Computed values

Q: What does HSE06 give for Au in an interstitial position (Au$_{\mathrm{i}}$) in ordered Mg$_{0.25}$Zn$_{0.75}$Se (No. 215) (an ordered alloy) (remark: a lower state may be missing; a further charge may be stable; this method missed its lab check)?
A: The most positive stable charge state is 1 e and the lower limit of the stable charge states is -1 e.

Q: What does r2SCAN+rVV10 with HSE06 band edges give for Zn substituting for Al (Zn$_{\mathrm{Al}}$) in ordered Ga$_{0.5}$Al$_{0.5}$Sb (No. 115) (an ordered alloy) (remark: this method missed its lab check)?
A: The most positive stable charge state is 0.00 e and the lower limit of the stable charge states is -1 e.

Q: What does HSE06 give for Fe in an interstitial position (Fe$_{\mathrm{i}}$) in ordered PbZr$_{0.5}$Ti$_{0.5}$O$_{3}$ (No. 160) (remark: a lower state may be missing; a further charge may be stable; a charge may not be stable; this method missed its lab check)?
A: The most positive stable charge state is 5 e.

Q: What does r2SCAN+rVV10 with HSE06 band edges give for Ni substituting for Al (Ni$_{\mathrm{Al}}$) in ordered AlSb$_{0.5}$As$_{0.5}$ (No. 115) (an ordered alloy) (remark: a further charge may be stable; this method missed its lab check)?
A: The most positive stable charge state is 1 e and the lower limit of the stable charge states is -1 e.

Q: What does r2SCAN with HSE06 band edges give for Fe substituting for Ga (Fe$_{\mathrm{Ga}}$) in ordered Ga$_{0.875}$Al$_{0.125}$As (No. 216) (an ordered alloy, on the 24g site with 4 As neighbours at a mean 2.46 Å) (remark: this method missed its lab check)?
A: The most positive stable charge state is 0.00 e and the lower limit of the stable charge states is -1 e.

Task: estimate the r2SCAN with HSE06 band edges result for Sn substituting for Ba (Sn$_{\mathrm{Ba}}$) in rhombohedral barium metatitanate (No. 160) (remark: a further charge may be stable).
Answer: most positive stable charge state 2 e and lower limit of the stable charge states 0.00 e

Task: estimate the DD-RSH-CAM result for I substituting for S (I$_{\mathrm{S}}$) in galena (lead monosulfide) (No. 225) (remark: a further charge may be stable; this method missed its lab check).
Answer: most positive stable charge state 1 e and lower limit of the stable charge states 0.00 e

Q: What does r2SCAN with HSE06 band edges give for vanadium (V, which isn't a vacancy) on Al's site in Ga3AlP4 (P-43m) (an ordered alloy) (remark: this method missed its lab check)?
A: The most positive stable charge state is 1 e and the lower limit of the stable charge states is -1 e.

Task: estimate the r2SCAN with HSE06 band edges result for Re on Ga's site in GaAl3P4 (P-43m) (an ordered alloy).
Answer: most positive stable charge state 2 e and lower limit of the stable charge states -1 e